First-principles data

[r2SCAN+rVV10] Ag3CuF6 (space group P-31c) (remark: the magnetic order is undecided): net spin moment = 0.20 μB per atom
[r2SCAN+rVV10] MnC3S (space group Pmm2, #25): net spin moment = 0.00 μB per atom
[r2SCAN] sodium vanadium selenide (NaVSe2) (space group R-3m, #166): net spin moment = 0.50 μB per atom
[r2SCAN+rVV10] K2Be5C3N8 (space group Pmm2, #25): net spin moment = 0.00 μB per atom
[r2SCAN+U] Pb2CoTeO6 (space group R-3, #148): net spin moment = 0.00 μB per atom
[r2SCAN] CaAu3Al2 intermetallic (space group P6/mmm, #191): net spin moment = 0.00 μB per atom
[r2SCAN] LiTbGa6 intermetallic (space group Fm-3m, #225) (remark: 4f moments left out): net spin moment = 0.00 μB per atom
[r2SCAN+D4] tungsten oxide (WO3) (space group P21/c, #14): net spin moment = 0.00 μB per atom